{"compound": "GaAs(110) clean surface", "system": "neutral B atom on Ga's site, 1.35 nm² surface cell", "method": "HSE06-D3(BJ)//r2SCAN+rVV10", "remark": "r2SCAN+rVV10 missed its lab check", "segregation energy from the 6th layer to the outermost layer, negative when segregation is favoured [eV]": -0.08, "segregation energy, 6th atomic layer → 2nd atomic layer (negative = favourable) [eV]": -0.13, "segregation energy from the sixth atomic layer to the third atomic layer, negative if favourable [eV]": -0.06, "ΔE(6→4), negative when favorable [eV]": -0.03}
{"compound": "Si(OH)3-OGe(OH)3 + H3PO4 + H3O⁺ reaction (aqueous, Si-O cleavage, SiGe oxide cluster model)", "system": "1 M pre-complexed etchant, +3 explicit H2O, associative route, alternative to the lowest route found", "method": "PBE0-D3(BJ)/SMD//B3LYP-D4", "remark": "this method missed its lab check", "Gibbs free energy of activation ΔG‡ at 25 °C for the greatest climb from the reactants or any previously reached minimum [kJ/mol]": 58.1}
{"compound": "Si(100)-(2×1), with one F on each dimer atom", "system": "C atom (in C6H16NSi; bonded to H, N and 2 C; one of 2 alike) of reacted SiH3(NiPr2) (split into C6H16FNSi (with F from the slab, with no bond to the surface) and H (on Si)), coverage 0.85 per nm²", "method": "PBEsol ΔSCF on r2SCAN+rVV10 geometries", "remark": "not checked against measurements; other products may be lower", "core-level C 1s binding-energy shift (relative to C bonded to H, N and 2 C in gaseous SiH3(NiPr2)) [eV]": -0.09}
{"compound": "amorphous indium gallium zinc oxide with an atomic ratio of In:Ga:Zn = 5:1:6", "system": "Zn atom (bonded to 4 O; 3.27 Å from the defect) at an O vacancy with one H 2.6 Å away (charge -1; as H on metal; the missing O was bonded to 2 In and 2 Zn; the metals nearest to the vacant site are In at 1.6 Å, In at 1.9 Å, Zn at 2.6 Å, Zn at 2.7 Å and Zn at 2.9 Å)", "method": "r2SCAN meta-GGA", "remark": "not checked against measurements; a learned potential made the glass; it may ionize in a larger cell; metals trap two of the electrons, and in HSE06 such forms are almost never as stable as charge +1; without the cell's charged background, about 0.2 eV higher per unit of positive charge; with the core hole its sign may differ", "Zn 1s binding energy shift in the initial-state approximation, relative to the Zn mean in the pristine film [eV]": -0.31, "change in the atom's initial-state Zn 1s binding energy on introducing the defect [eV]": -0.05}
{"compound": "SiO2 on Si0.75Ge0.25(110) strained to Si", "system": "Si dangling bond (backed by three Si, a centre of the Pb family) near the interface, 0.7 Å into the Si0.75Ge0.25 from interface 2, total charge 0, reaction: Si• + H2 → Si-H + H", "method": "RPBE", "remark": "one path at one site in one model; the same calculation in HSE06 missed its lab check", "ΔE_rxn (separated reactants → separated products) [eV]": 1.44}
{"compound": "α-cristobalite SiO2(101) with 4.9 single silanols per nm²", "system": "band of the Hf-O stretch of O bonded to Hf and Mg (one mode per cell) at the reacting site after the step Mg-O-H* + Hf(NMe2)4 → Mg-O-Hf(NMe2)3* + HNMe2 (earlier: MgCp2 binds at O-H and loses Cp as CpH, then H2O replaces the grafted group's Cp with OH, releasing CpH), 1.6 nm² cell", "method": "r2SCAN+rVV10", "remark": "such values missed their lab check in r2SCAN+rVV10; the product may have lower forms", "harmonic frequency [1/cm]": 744, "harmonic vibrational frequency upon H-to-D isotopic substitution [1/cm]": 750}
{"compound": "Mo3Si", "space_group": "Pm-3n", "system": "Re migration by the interstitial mechanism", "method": "optB86b-vdW on r2SCAN geometries", "remark": "not checked against measurements", "activation energy for migration in three dimensions [eV]": 1.56, "highest saddle-point energy along the Re diffusion path relative to bulk Re [eV]": 8.51, "relative energy of the true interstitial configuration, referenced to the most stable configuration with the atom on a host site [eV]": 0.45, "interstitial migration energy E_m along a path that never takes a substitutional site [eV]": 1.11}
{"compound": "magnesium- and zirconium-codoped wurtzite AlN, with 16.7% and 16.7% of cation sites occupied, respectively", "system": "(0001) layer, -3% biaxial strain, one quasi-random Al32Mg8Zr8N48 structure, lowest polarization-inversion path found with no constraint on the path, 48 formula units", "method": "r2SCAN+rVV10", "cell volume per cation at the saddle point [Å^3]": 22.40, "(c/a)_TS": 1.662, "calculated band gap (at the transition state) [eV]": 2.30}
{"compound": "amorphous InGaZnO4 surface carrying 6.9 × 10¹⁴ OH/cm²", "system": "band of the bend of OH bonded to Ga and In (mixed with the bend of OH bonded to two Zn; the 3rd highest in wavenumber of 4 such; one mode per cell) at the reacting site before the step O-H* + WF6 → O-WF5* + HF, cell area 1.2 nm²", "method": "DFT (PBEsol)", "remark": "not checked against measurements; one small patch, and a learned potential made the glass; rough, from few k-points", "in-plane IR intensity per cell (x + y) [km/mol]": 80}
{"compound": "hydroxylated (-111) surface of monoclinic HfO2 with 2.3 terminal OH/nm² and 2.3 bridging OH/nm²", "system": "band of the Mo-O stretch of O bonded to three Hf and Mo (mixed with the Mo-O stretch of OH bonded to Hf and Mo; Hf-O stretch of O bonded to three Hf and Mo; one mode per cell) at the reacting site after the step O-MoF5* + H2O → O-MoF4(OH)* + HF (earlier: MoF6 binds at O-H and loses F as HF), cell area 1.3 nm²", "method": "r2SCAN+rVV10", "remark": "such values missed their lab check in r2SCAN+rVV10; other bonds also changed, which the equation doesn't show; the product may have lower forms", "harmonic frequency [1/cm]": 611, "harmonic vibrational frequency upon H-to-D isotopic substitution [1/cm]": 612}
{"compound": "rutile SnO2", "space_group": "P42/mnm", "system": "Ni on Sn's site, charge -2, spin 1, about D2h symmetry, nucleus: O with 2 Sn at 1.99 to 2.01 Å and 1 Ni at 2.09 Å, 2.09 Å from the atom with the most spin, mean of 4 alike", "method": "HSE06 hybrid DFT", "isotropic part of the ¹⁷O hyperfine tensor [MHz]": -22.4, "¹⁷O dipolar hyperfine coupling T (A∥ = a_iso + 2T) [MHz]": -3.62, "electric quadrupole interaction constant eQV_zz/h of O-17 [MHz]": 6.18, "EFG asymmetry parameter η": 0.78, "Voronoi atomic spin population ρ [electrons]": 0.034, "s-orbital spin population in the atom's PAW sphere [electrons]": 0.005}
{"compound": "Ga2O3 (amorphous)", "system": "O atom (bonded to 3 Ga at 1.89 to 1.95 Å), sample 8, generated by quenching, no defect introduced", "method": "r2SCAN meta-GGA", "remark": "such values missed their lab check; a learned potential made the glass", "oxygen-17 quadrupolar coupling C_Q [MHz]": 5.85, "EFG asymmetry parameter η": 0.47}
{"compound": "SiO2-covered Si(001) strained by 1.5% in biaxial compression", "system": "O atom (bonded to 2 Si at 1.60 to 1.62 Å with an angle of 146°; 3.3 Å from the defect's centre; 4.3 Å into the amorphous SiO2 from the other interface) at interstitial H (charge -1; 5.1 Å into the amorphous SiO2 from the interface) in a stack", "method": "PBEsol ΔSCF on HSE06 geometries", "remark": "atoms' shifts narrowly missed their lab check; one small model of the interface", "O 1s CLS vs. mean BE inside defect-free a-SiO2 [eV]": -1.09, "initial-state O 1s CLS vs. the mean line of the defect-free a-SiO2 interior [eV]": -0.89, "final-state contribution to the O 1s core-level shift relative to the mean line inside defect-free amorphous SiO2 [eV]": -0.20}
{"compound": "amorphous indium gallium zinc oxide with an atomic ratio of In:Ga:Zn = 1:4:1", "system": "In atom (bonded to 5 O; 3.48 Å from the defect) at an O vacancy holding one H (charge +1; as H on metal; the missing O was bonded to 1 In and 2 Ga; nearest metals Ga at 2.1 Å, In at 2.5 Å, Ga at 2.6 Å, Ga at 3.2 Å and Ga at 3.4 Å)", "method": "HSE06 on r2SCAN geometries", "remark": "such values missed their lab check, which had only other elements; a learned potential made the glass", "indium-115 quadrupolar coupling C_Q [MHz]": -167}
{"compound": "Pt", "space_group": "Fm-3m, no. 225", "system": "substitutional Sb on the Pt site at the 1/2⟨110⟩ 60° dislocation, Burgers vector b = 1/2⟨110⟩, ξ = ⟨110⟩, glide on (111), linear defect density of 1 per 8.3 Å", "method": "r2SCAN on PBEsol geometries", "remark": "this method missed its lab check in other metals", "defect–dislocation binding energy, positive for attraction [eV]": 0.73}
{"compound": "ZrSiO4", "space_group": "I41/amd", "system": "Y on Zr's site next to a vacancy of O, charge 0, spin 1/2, about Cs symmetry, nucleus: Si with 3 O at 1.61 to 1.62 Å, with the most spin", "method": "DD-PBE0 on HSE06 geometries", "remark": "this charge is never the stable one", "Voronoi atomic spin population ρ [electrons]": 0.549}
{"compound": "zinc-blende ZnS(110), with one H2S for each top Zn, a third of them split into SH and H", "system": "band of the antisymmetric C-H stretch of CH3 bonded to Si (6 modes per cell) at the reacting site after the step S-H* + SiMe3(NMe2) → S-SiMe3* + HNMe2, 1.2 nm² cell", "method": "rev-vdW-DF2", "remark": "the product may have lower forms", "⟨d⟩ of the stretching bonds [angstrom]": 1.102}
{"compound": "non-crystalline In-Zn oxide of metal composition In:Zn = 1:2", "system": "O atom (bonded to 1 In and 3 Zn; 3.26 Å from the defect) at interstitial H (charge -1; as H on metal; nearest metals Zn at 1.7 Å, In at 2.0 Å, Zn at 2.7 Å, In at 2.8 Å and Zn at 2.9 Å)", "method": "HSE06 on r2SCAN geometries", "remark": "such values missed their lab check; a learned potential made the glass; usually not the lowest form at this charge; includes a lasting rearrangement of the glass", "oxygen-17 quadrupolar coupling C_Q [MHz]": -2.77}
{"compound": "non-crystalline Ga-Zn oxide of metal composition Ga:Zn = 5:1", "system": "O atom (bonded to 2 Ga and 1 Zn at 1.84 to 2.08 Å), sample 8, generated by quenching, no defect introduced", "method": "r2SCAN meta-GGA", "remark": "such values missed their lab check; a learned potential made the glass", "oxygen-17 quadrupolar coupling C_Q [MHz]": 5.32, "EFG asymmetry parameter η": 0.49}
{"compound": "3-atom Fe cluster on the Ir(111) surface", "system": "most stable structure located, not reacted with the substrate", "method": "RPBE", "remark": "the same calculation in r2SCAN+rVV10 missed its lab check", "binding energy per atom relative to isolated adatoms (positive = bound) [eV]": 0.06, "reaction energy for cluster(N) → cluster(N−1) + isolated adatom, all adsorbed [eV]": 0.18, "formation energy per atom relative to the bulk metal [eV]": 0.42, "cohesive energy per atom of the adsorbed cluster, including its bonding to the surface, vs. free atoms (positive = bound) [eV]": 3.85}
{"compound": "cubic Y2O3", "space_group": "Ia-3", "system": "Bi on Y's site, charge -3, spin 1/2, on the Y site with 6 O at a mean 2.28 Å, about C1 symmetry", "method": "HSE06 hybrid DFT", "remark": "this charge is never the stable one", "combined contribution of all bismuth atoms to the net spin magnetisation [electrons]": 0.49, "combined contribution of all oxygen atoms to the net spin magnetisation [electrons]": 0.38, "combined contribution of all yttrium atoms to the net spin magnetisation [electrons]": 0.13}
{"compound": "non-crystalline Ga-Zn oxide of metal composition Ga:Zn = 1:1", "system": "hydroxyl's O at interstitial H (charge +1)", "method": "r2SCAN with half a core hole", "remark": "such values missed their lab check; a learned potential made the glass; some sites include a lasting rearrangement of the glass", "⟨ΔE_centroid⟩ (O K-edge XAS, same atom with defect minus without, mean over 32 sites) [eV]": 1.30, "defect-induced shift of the O K-edge XAS centroid for the same atom (lowest of 32 sites) [eV]": 0.91, "defect-induced shift of the O K-edge XAS centroid for the same atom (highest of 32 sites) [eV]": 1.87, "1σ dispersion of the change in X-ray absorption centroid position at the oxygen K edge over 32 sites [eV]": 0.23, "per-atom defect-induced shift of the O K-edge centroid, averaged over the 6 O sites coordinated by 2 Ga [eV]": 1.41, "defect-induced shift of the O K-edge XANES centroid for the same atom (mean of the 12 sites with 1 Ga + 1 Zn coordination) [eV]": 1.27}
{"compound": "the reaction SiH2I2* → SiHI2* + H* on Si-terminated tetragonal MoSi2(112) precovered with 6.5 Br per nm²", "system": "1.24 nm² cell", "method": "r2SCAN+rVV10//rev-vdW-DF2", "remark": "the same calculation in rev-vdW-DF2 missed its lab check on clean surfaces' barriers; the layer has a lower arrangement that the search missed; the surface itself rearranges; the layer rearranges into a higher form than its reference, and a lower one may exist", "E_TS relative to the gas-phase reactant [eV]": 1.01}
{"compound": "corundum (Al2O3)", "system": "(Hf_Al + V_Al) complex, q = +2, S = 2, approximate C1 symmetry", "method": "r2SCAN on HSE06 geometries", "remark": "the ground state is unsure", "combined contribution of all aluminum atoms to the net spin magnetisation [electrons]": -0.06, "combined contribution of all hafnium atoms to the net spin magnetisation [electrons]": 0.00, "combined contribution of all oxygen atoms to the net spin magnetisation [electrons]": 4.07}
{"compound": "amorphous indium gallium zinc oxide with an atomic ratio of In:Ga:Zn = 1:3:2", "system": "Ga atom (bonded to 4 O; 1.90 Å from the defect) at an O vacancy (charge +2; the missing O was bonded to 2 Ga and 1 Zn; nearest metals Ga at 1.9 Å, Zn at 2.6 Å, Ga at 2.6 Å, Ga at 3.3 Å and Zn at 3.4 Å)", "method": "r2SCAN meta-GGA", "remark": "not checked against measurements; a learned potential made the glass; without the cell's charged background, about 0.2 eV higher per unit of positive charge; with the core hole its sign may differ", "Ga 1s binding energy shift in the initial-state approximation, relative to the Ga mean in the pristine film [eV]": 0.43, "change in the atom's initial-state Ga 1s binding energy on introducing the defect [eV]": 0.02}
{"compound": "ordered Ga0.75Al0.25P", "space_group": "P-43m, no. 215", "system": "Fe_Al defect, alloy with ordered site occupancies", "method": "r2SCAN with HSE06 band edges", "remark": "less sure for a partly filled d or f shell; a charge may not be stable; this method missed its lab check", "charge-state transition level (2-/-) referenced to the VBM [eV]": 2.01, "charge-state transition level (2-/-) under the CBM [eV]": 0.27}
{"compound": "A-La2O3", "system": "Cr_La defect, charge -2, spin 5/2, about C1 symmetry, nucleus: La with 7 O at 2.39 to 2.76 Å, 5.4 Å from the atom with the most spin", "method": "DD-PBE0 on HSE06 geometries", "remark": "this charge is never the stable one; the ground state is unsure", "Voronoi atomic spin population ρ [electrons]": 0.004}
{"compound": "SiH3CH3* → SiH2CH3* + H* on Si-terminated C54-TiSi2(111) with 8.8 Br/nm² preadsorbed", "system": "surface cell area 1.36 nm²", "method": "optB88-vdW//rev-vdW-DF2", "remark": "the same calculation in rev-vdW-DF2 missed its lab check on clean surfaces' barriers; the layer has a lower arrangement that the search missed; the surface itself rearranges; the search may have missed a lower arrangement of the layer; may include a further rebuilding of the surface; the layer is metastable", "E_TS relative to the gas-phase reactant [eV]": 0.70}
{"compound": "non-crystalline In-Ga oxide of metal composition In:Ga = 1:2", "system": "O atom (bonded to 3 Ga; 2.62 Å from the defect) at interstitial H (charge -1; as a hydroxyl; nearest metals Ga at 2.4 Å, Ga at 2.6 Å, In at 2.6 Å, Ga at 2.7 Å and In at 3.0 Å)", "method": "r2SCAN meta-GGA", "remark": "not checked against measurements; a learned potential made the glass; metals trap two of the electrons, and in HSE06 such forms are almost never as stable as charge +1; without the cell's charged background, about 0.2 eV higher per unit of positive charge; with the core hole its sign may differ", "O 1s binding energy shift in the initial-state approximation, relative to the O mean in the pristine film [eV]": 0.56, "change in the atom's initial-state O 1s binding energy on introducing the defect [eV]": 0.13}
{"compound": "Si4O5N2 on (001)-oriented Si", "system": "O atom (bonded to 2 Si at 1.61 to 1.65 Å with an angle of 153°; 2.4 Å from the defect's centre; 0.3 Å into the amorphous Si4O5N2 from the interface) at interstitial H (charge -1; 1.0 Å into the Si from the interface) in a stack", "method": "r2SCAN ΔSCF on HSE06 geometries", "remark": "atoms' shifts narrowly missed their lab check; one small model of the interface; a bond of the stack has broken", "O 1s CLS vs. mean BE inside defect-free a-Si4O5N2 [eV]": -1.25}
{"compound": "R3m γ-InSe with 3.12% Zn_In (Zn concentration 5.3×10²⁰ cm⁻³)", "system": "bulk layered crystal, periodic neutral dopants, site beside 3 Se and 1 In (lower half of its layer, along z), undoped r2SCAN+rVV10 lattice, site symmetry 3m, no SOC", "method": "TASK on r2SCAN+rVV10 geometries", "remark": "the same calculation in HSE06 missed its lab check; another form is close in energy, and other methods may prefer it", "calculated change in E_g on adding as many holes to the undoped host in jellium [eV]": 0.018, "optical band gap widening (undoped host, same hole concentration, jellium background) [eV]": 0.625, "optical effective mass for the same hole doping modelled by a uniform neutralising background instead of dopants [m₀]": 0.581, "unscreened free-carrier plasma energy of the dopant-free host under p-type jellium doping to the same carrier concentration [eV]": 1.12}
{"compound": "Ru(0001) slab with an ordered (2×2) overlayer of O adatoms in threefold hcp positions (¼ monolayer)", "system": "C atom (bonded to 3 H and C; one of 6 alike) of intact adsorbed 2,2,6,6-tetramethyl-3,5-heptanedione (enol), θ = 0.57 nm⁻²", "method": "PBEsol ΔSCF on r2SCAN+rVV10 geometries", "remark": "not checked against measurements", "core-level C 1s binding-energy shift (relative to C bonded to 3 H and C in gaseous Hthd, a mean over 6 such atoms, after adding the adsorbate-free surface's work function) [eV]": -0.33}